## YNp3Sb4 (Pm-3m)
HISS results
calculated band gap E_g: 0.0 eV

## Na2CN2 (100) (C2/m), thickness t = 7.1 Å
SOGGA results
remark: doubtful: it includes the strain energy of another functional's geometry
surface energy per unit area: 0.6 J m-2

## Co3Ni (11-20) (R-3m), thickness t = 3.7 Å
vdW-DF-C09 results
remark: doubtful: it includes the strain energy of another functional's geometry
surface energy per unit area: 3.3 J m-2

## Hf2Ta3 (001) (C2/m), thickness t = 11.6 Å
DFT-r2SCAN results
surface energy per unit area: 2.3 J m-2

## YHSe2, neutral vacant selenium site (Va_Se) (4-fold site) in a sheet, 32-atom host supercell
r2SCAN+D3(BJ)-ATM results
remark: doubtful
ionization potential (IP): 4.6 eV

## tetragonal GeP (110), thickness t = 7.5 Å
HISS results
average DOS within approximately ±0.2 eV of the Fermi level: 0.298 states/eV per atom

## Zr6N7Br (R3), intermediate pair
DFT-r2SCAN results
remark: doubtful: the cells may differ in a second way, such as a distortion that only some of them made, so their differences needn't come from the stated change
pair interaction energy E_int (negative values indicate attraction): -3.936 eV

## In4Se3S, neutral Se vacancy (site 3 of 6) in a sheet, 32-atom cell
PBEsol+D3 results
remark: doubtful
ionization potential (IP): 5.5 eV

## corundum-type In2O3 (R-3c)
DFT-PBEsol results
calculated maximum gap around the Fermi energy: 1.111 eV
calculated HOMO-LUMO gap: 1.111 eV
observed: band gap = 3.0 eV (corundum type, approximate)

## Sr2NiO3Cl, (100) thin film, ~8 Å thick
DFT-r2SCAN results
magnetic moment per atom: 0.1 μB per atom

## K3CuC4N4 (R3c), arsenic on the carbon site (As_C) (2-fold site), site fraction 1/8
DFT-r2SCAN results
length of lattice vector a: 9.817 Å
unit-cell parameter c: 17.15 Å
average distance from the dopant site to its nearest neighbor: 1.678 Å
relative variation of the volume per atom: 4.280 %

## BeO (Pm-3n), chlorine on the oxygen site (Cl_O), site fraction 1/24
DFT-HSE06 results
calculated maximum gap around the Fermi energy: 6.074 eV
calculated HOMO-LUMO gap: 0.000 eV
observed: undoped BeO (P63mc): band gap = 10.6 eV